Crystal, Symmetry, System, Method, Remark, Result
PbGe3C2, "P3m1, No. 156", "(11-20) biaxial strain, ε = -2.25%", r2SCAN+D3(BJ), -, computed energy gap 0.00 eV
Zr3Ti2VCu2, "C2, No. 5", -, PBEsol, -, average volume per atom 16.7 Å^3/atom
Cs2NaLaF6, "I4/m, No. 87", -, PET-MAD-S 1.6 (machine-learned potential), -, average volume per atom 19.7 Å^3/atom
SnMgSSe, -, "isolated sheet, biaxial strain ε∥ = +1.5%", WC, -, conduction-band effective mass 0.22 m_e
Ca2Y3LuO8, "Cm, No. 8", -, PBEsol, -, formation energy from the elements -3.45 eV per atom
CeIn2, "Cmmm, No. 65", -, PBEsol+D3(BJ), -, N(E) within ~0.4 eV of EF 3.169 states/eV per atom; largest atomic spin magnetic moment 0.676 μ_B
DyAgSe2, R-3m, -, HSE06, -, largest atomic spin magnetic moment 4.821 μ_B
CoAu2SnIn, P3m1, -, MACE-MPA-0 (machine-learned potential), -, formation energy from the elements 0.00 eV per atom
ordered Hg0.4Zn0.6S0.4Te0.6, "R3m, No. 160", "ε_[1-100] = -3%, uniaxial", PBEsol, -, average volume per atom 26.6 Å^3/atom
Co2AgNi2Al5, "Amm2, No. 38", -, PET-OMat-S (machine-learned potential), -, formation energy from the elements -0.46 eV per atom
CaBeAsH, "P3m1, No. 156", -, HSE06, -, volumetric mass density 3.568 g/cm^3; average nearest-neighbor distance 1.875 Å; cell parameter a 3.868 Å; unit-cell edge length c 4.491 Å; average As-site bond length (3 nearest neighbors) 2.290 Å
ZrTiO4, I41md, at 3 GPa, revTPSS, -, average volume per atom 11.6 Å^3/atom
CrPd5Te, "P4/mmm, No. 123", at 8 GPa, r2SCAN, -, magnetic moment 0.00 μB/atom
3R-GaAgO2, -, -, r2SCAN, -, elastic stiffness coefficient c33 451.1 GPa; elastic stiffness coefficient c44 13.56 GPa; Poisson's ratio (Hill) 0.362
D022 NbNi3, -, "(001) biaxial strain, ε = +0.75%", r2SCAN, -, N(E) within ~0.2 eV of EF 0.401 states/eV per atom; mean carrier speed at the Fermi energy 4.198 10⁵ m/s; E_strain 1.244 meV/atom; average in-plane stress (tensile positive) 2.349 GPa
AsFCl2, "Cm, No. 8", -, HSE06+D3(BJ), doubtful: it relaxed to a cell whose proportions differ from the given one's by over 8%, computed minimum direct band gap 5.197 eV; hole eff. mass (directional harmonic avg.) 1.521 m_e